{"formula": "silver(110)/KNdS2(10-14) stack", "xc": "r2SCAN+rVV10 with HSE06 band edges", "remark": "this method failed a lab check: a barrier's change between two metals on one substrate; 4f levels left out", "E_c − E_F at the interface [eV]": 0.595, "E_F − E_v at the interface [eV]": 2.48}
{"formula": "copper(111)/RbLaO2(0001) stack", "xc": "r2SCAN+rVV10 with HSE06 band edges", "remark": "this method failed a lab check: a barrier's change between two metals on one substrate", "E_c − E_F at the interface [eV]": 4.05, "E_F − E_v at the interface [eV]": 0.692}